Simulation summary

r2SCAN meta-GGA predicts that hexagonal Dy1 In1 Pd1 in P-62m has a real part of the dielectric function at 633 nm of 0.71.
r2SCAN + SOC gives hexagonal Fe6 Mg1 Sn6 in P6/mmm an orbital contribution to the Fe magnetic moment with spins oriented along the c axis of 0.077 μ_B and a μ_orb of Fe (spins ∥ a) of 0.075 μ_B.
r2SCAN + SOC gives monoclinic Ir1 Ni2 Pt2 Rh2 in C2/m an orbital magnetic moment of iridium with spins along [−0.13 0 1] of 0.103 μ_B and an orbital magnetic moment of platinum with spins along [−0.13 0 1] of 0.043 μ_B.
r2SCAN+U predicts that tetragonal Eu1 O8 Th1 V2 in I-4m2 has a width of the magnon spectrum of 0.75 meV.
r2SCAN+rVV10 shifted to the HSE06 gap gives orthorhombic At1 Br5 Zr2 in Amm2 a coefficient of direct absorption for 589 nm light of 20 per μm.
HSE06 hybrid DFT gives Rb3Cr2SnBr9 in P-3m1 a theoretical band gap of 0.79 eV.
r2SCAN + SOC predicts that tetragonal As2 Ba1 Fe1 Ru1 in I-4m2 has an orbital magnetic moment of iron with spins along [1 −1 0] of 0.074 μ_B and an orbital magnetic moment of iron with spins along [110] of 0.074 μ_B.
r2SCAN+rVV10 with HSE06 band edges gives hexagonal CdS (0001)A grown on cubic PbS (111) a valence band discontinuity ΔE_v (positive if higher in the film) of -1.58 eV and a conduction band discontinuity ΔE_c (positive if higher in the film) of 0.31 eV.
HSE06 + SOC predicts that holes in Al5C3N in P63/mmc has a Seebeck coefficient (1e+18 cm⁻³ doping, 300 K) of 629 μV K⁻¹, a Seebeck coefficient (1e+19 cm⁻³ doping, 300 K) of 431 μV K⁻¹, a Seebeck coefficient (1e+20 cm⁻³ doping, 300 K) of 238 μV K⁻¹ and a Seebeck coefficient (1e+21 cm⁻³ doping, 300 K) of 85 μV K⁻¹.
HSE06 + SOC gives hole-type charge carriers in tetragonal As2 Ge1 Zn1 in P-4m2 a maximum S²σ/τ at 300 K for abs(S) ≥ 100 μV/K of 6.0 ×10¹⁰ W/(m K² s) and a maximum S²σ/τ at 600 K for abs(S) ≥ 100 μV/K of 24 ×10¹⁰ W/(m K² s).
r2SCAN + SOC predicts that orthorhombic Ac1 Fr1 Mn1 Se3 in Cmcm has an orbital magnetic moment of manganese with spins along [0.05 1 0] of 0.020 μ_B and an orbital magnetic moment of manganese with spins along [1 0 0] of 0.017 μ_B.
r2SCAN meta-GGA predicts that a (111)-oriented surface of monoclinic Bi1 In1 O4 in P2/c (terminated by O over O) has an outward displacement of the outermost O atoms relative to the slab centre of 1.29 angstrom.
r2SCAN+rVV10 with HSE06 band edges predicts that hexagonal CaAgAs (10-10) grown on zircon-type GdVO4 (100) (remark: 4f levels left out) has a conduction band discontinuity ΔE_c (positive if higher in the film) of -0.15 eV.
HSE06 hybrid DFT predicts that monoclinic Hf1 N6 Na3 U2 in C2/m has a max abs(m) in U atomic spheres of 0.95 μ_B.
r2SCAN shifted to the HSE06 gap gives Na6OsO6 in R-3 an ideal solar cell efficiency for a 0.5 μm thick absorber with direct absorption only of 19.2 %.
HSE06 hybrid DFT gives the V_O defect in double perovskite Ca2MgWO6 (4e site (0.26, 0.72, 0.45)) (remark: further charges may be stable) a donor level (+/0) below E_c of 0.68 eV.
r2SCAN meta-GGA predicts that 193Ir Mössbauer spectroscopy of orthorhombic F6 Ir1 Tl3 in Immm has a Mössbauer quadrupole splitting of iridium of 0.79 mm/s, an EFG tensor eigenvalue V_zz for Ir of 4.93 ×10²¹ V/m² and an iridium electric field gradient (EFG) asymmetry parameter of 0.49.
r2SCAN meta-GGA predicts that Mo5Ge3C in P63/mcm has a real part of the dielectric function at 633 nm of -0.05.
r2SCAN + SOC predicts that Y3MnGa3Ge2 in P-62m has an orbital contribution to the Mn magnetic moment with spins oriented along the c axis of 0.007 μ_B and a μ_orb of Mn (spins ∥ a) of 0.014 μ_B.
r2SCAN meta-GGA gives 197Au Mössbauer spectroscopy of tetragonal Au1 Ga4 Pt1 in P4/mmm a Mössbauer quadrupole splitting of gold of -0.38 mm/s, an EFG tensor eigenvalue V_zz for Au of -3.58 ×10²¹ V/m² and a gold electric field gradient (EFG) asymmetry parameter of 0.00.
r2SCAN meta-GGA predicts that melt-quenched amorphous (Bi2O3)0.24(Al2O3)0.13(TeO2)0.63 (remark: a learned potential made the glass) has a static dielectric constant of 20.320.
r2SCAN+rVV10 with HSE06 band edges gives tetragonal Bi2O2Se (101) grown on δ-ZnCl2 (010) a conduction band discontinuity ΔE_c (positive if higher in the film) of -2.93 eV.
r2SCAN meta-GGA predicts that 197Au Mössbauer spectroscopy of rhombohedral Ag1 Au1 Pd2 in R3m has a Mössbauer quadrupole splitting of gold of 0.53 mm/s, an EFG tensor eigenvalue V_zz for Au of 4.95 ×10²¹ V/m² and a gold electric field gradient (EFG) asymmetry parameter of 0.00.
r2SCAN meta-GGA gives a-AlO1.29N0.14/GaN (remark: a learned potential made the glass) an insulator density of 3.122 g/cm3 and an insulator ε_∞ of 2.936.
r2SCAN with HSE06 band edges gives N on O's site in Hf7ZrO16 in P1 (site 1a at 0.68 0.43 0.3) (remark: further charges may be stable) a transition level (3+/-) above E_v of 1.62 eV and a transition level (3+/-) below E_c of 4.29 eV.
r2SCAN meta-GGA gives the neutral V_Ta defect in rhombohedral C5 Ta2 Zr3 in R-3m (Ta-rich regime) a defect formation energy without geometry optimisation of 7.45 eV.
r2SCAN with HSE06 band edges predicts that Al on Ge's site in TiGe2O6 in C2/c has an acceptor level (0/-) above E_v of 1.56 eV and an acceptor level (0/-) below E_c of 3.56 eV.
r2SCAN meta-GGA gives 197Au Mössbauer spectroscopy of tetragonal Au2 Mg9 Sr1 in I4_1/amd a Mössbauer quadrupole splitting of gold of 1.01 mm/s, an EFG tensor eigenvalue V_zz for Au of 8.96 ×10²¹ V/m² and a gold electric field gradient (EFG) asymmetry parameter of 0.63.
HSE06 + SOC predicts that hole-type charge carriers in dipotassium rhodizonate (KC3O3) has a Seebeck coefficient (1e+18 cm⁻³ doping, 600 K) of 733 μV K⁻¹, a Seebeck coefficient (1e+19 cm⁻³ doping, 600 K) of 535 μV K⁻¹, a Seebeck coefficient (1e+20 cm⁻³ doping, 600 K) of 336 μV K⁻¹ and a Seebeck coefficient (1e+21 cm⁻³ doping, 600 K) of 134 μV K⁻¹.
r2SCAN meta-GGA predicts that tetragonal Au1 Cu1 La1 Si2 in I-4m2 has an EFG tensor eigenvalue V_zz for Au of -11.6 ×10²¹ V/m², a gold electric field gradient (EFG) asymmetry parameter of 0.00, a magnitude of e²qQ/h at the Au site of 153 MHz and a highest Au NQR frequency of 76.7 MHz.
r2SCAN meta-GGA gives 193Ir Mössbauer spectroscopy of trigonal Ca1 Ir1 O6 Zr1 in P-31c a Mössbauer quadrupole splitting of iridium of 0.11 mm/s, an EFG tensor eigenvalue V_zz for Ir of 0.72 ×10²¹ V/m² and an iridium electric field gradient (EFG) asymmetry parameter of 0.26.
r2SCAN + SOC predicts that MnNi7Sb2As2 in I4/mmm has a magnetocrystalline anisotropy constant of -0.12 MJ/m³ and an E_MAE of -0.14 meV per magnetic atom.